When Ge₂Sn₃C₃ (Pm) is calculated with r2SCAN meta-GGA, the minimum first-shell coordination distance d_min of C is 1.539 Å and the longest center-to-vertex distance in the C coordination polyhedron is 2.250 Å.

When C₂₂H₈NiO₆S₁₂ (P2₁/c) is calculated with r2SCAN+D3(BJ), the minimum first-shell coordination distance d_min of C is 1.080 Å and the longest center-to-vertex distance in the C coordination polyhedron is 1.460 Å.

We ran r2SCAN+D3(BJ) on C₅H₈F₄N₂O (C2/c) and found that its minimum first-shell coordination distance d_min of C is 1.091 Å and its longest center-to-vertex distance in the C coordination polyhedron is 1.544 Å.

We ran r2SCAN+D3(BJ) on C6Cl4O2 (P21/c) and found that its minimum first-shell coordination distance d_min of C is 1.212 Å and its longest center-to-vertex distance in the C coordination polyhedron is 1.486 Å.

When C₈H₄Cl₂N₂ (C2/c) is calculated with r2SCAN+D3(BJ), the minimum first-shell coordination distance d_min of C is 1.083 Å and the longest center-to-vertex distance in the C coordination polyhedron is 1.427 Å.

When C₄HClN₂S₂ (P2₁/c) is calculated with r2SCAN+D3(BJ), the minimum first-shell coordination distance d_min of C is 1.083 Å and the longest center-to-vertex distance in the C coordination polyhedron is 1.448 Å.

When C₁₆H₂₈CuN₂O₂ (C2/c) is calculated with HSE06+D3, the minimum first-shell coordination distance d_min of C is 1.080 Å and the longest center-to-vertex distance in the C coordination polyhedron is 1.504 Å.

We ran HSE06+D3 on C₂₂F₁₄ (C2/m) and found that its minimum first-shell coordination distance d_min of C is 1.205 Å and its longest center-to-vertex distance in the C coordination polyhedron is 1.406 Å.

We ran HSE06+D3 on C₂N₄O₄Te₃ (C2/c) and found that its minimum first-shell coordination distance d_min of C is 1.372 Å and its longest center-to-vertex distance in the C coordination polyhedron is 1.443 Å.

When C₂H₂Cl₄ (P2₁/c) is calculated with r2SCAN+D3(BJ), the minimum first-shell coordination distance d_min of C is 1.088 Å and the longest center-to-vertex distance in the C coordination polyhedron is 1.089 Å.